DFT results

The Sb_Mo defect in MoNbS2Se2 (P3m1, trigonal) (site fraction 1/4) was studied in GFN1-xTB (tight binding) (remark: doubtful: it relaxed to a cell whose proportions differ from the given one's by over 8%), where its DOS within ~0.4 eV of EF equals 0.725 states/eV per atom.
Within DFT-PBE, the Pb_In defect in antiperovskite InSc3N (12.5% Pb doping) is found to have a DOS within ~0.4 eV of EF of 0.493 states/eV per atom.
Experimentally, BaN2 (C2/c) has a formation enthalpy of -41 kcal/mol, or -0.593 eV/atom (298 K). Within DFT (r2SCAN), BaN2 (C2/c) is found to have a formation energy per atom of -0.66 eV/atom.
ZnCd3Te4 (Amm2, orthorhombic) was studied in PET-OMAD-S+D3(BJ) (machine-learned potential), where its formation energy per atom equals -0.27 eV/atom.
Within DFT (LDA), the (001) surface of orthorhombic platinum silicide (Pnma, orthorhombic) (8.9 Å slab) is found to have a DOS within ~0.2 eV of EF of 0.433 states/eV per atom.
Ru2NbTi (P4/mmm, tetragonal) was studied in DFT (LDA) (remark: doubtful: it includes the strain energy of another functional's geometry), where its formation energy per atom equals -0.48 eV/atom.
NiPtSi2 (P4mm, tetragonal) was studied in DFT-PBEsol, where its volume per atom equals 12.9 Å³/atom.
The Ga_Sn defect in SnSi3Ge4 (P3m1, trigonal) (site fraction 1/4) was studied in DFT-PBE, where its DOS within ~0.4 eV of EF equals 0.087 states/eV per atom.
Within DFT (LDA), the (001) surface of Pt2Nb (Immm, orthorhombic) (8.5 Å slab) (remark: doubtful: it includes the strain energy of another functional's geometry) is found to have an E_surf of 2.79 J m⁻².
The (100) surface of MoTa (Cmmm, orthorhombic) (8.1 Å slab) was studied in DFT-PBE, where its E_surf equals 3.16 J m⁻².
Within DFT (LDA), the V_Ir (q = 0) defect in CoIrRu (P3m1, trigonal) (27 atoms per supercell, pure elements as reference) is found to have a defect formation energy of 2.49 eV.
Within DFT-PBE, a neutral Sb-on-Pt antisite in half-Heusler MgPtSb (F-43m) (24-atom cell, from the pure elements) is found to have a defect formation energy of 2.42 eV.